Calculated properties

Compound, Symmetry, Method, Result
Cr4SiSe8, "F-43m, No. 216", r2SCAN, mass per unit volume 5.10 g/cc; decomposition energy ΔE_d (compound minus competing phases) 40 meV/atom; E_coh per atom 3.71 eV/atom
Ti5Sn3, "P63/mcm, No. 193", r²SCAN+rVV10, mass per unit volume 6.58 g/cc; decomposition energy ΔE_d (compound minus competing phases) 1 meV/atom; E_coh per atom 4.80 eV/atom; Fermi-level density of states 0.67 per eV per atom
K3AsSe3, "P213, No. 198", r²SCAN+rVV10, mass per unit volume 3.19 g/cc; decomposition energy ΔE_d (compound minus competing phases) -49 meV/atom; E_coh per atom 3.06 eV/atom
ScHf3N, "P3m1, No. 156", r2SCAN, mass per unit volume 10.78 g/cc; decomposition energy ΔE_d (compound minus competing phases) 52 meV/atom; E_coh per atom 6.41 eV/atom; Fermi-level density of states 0.48 per eV per atom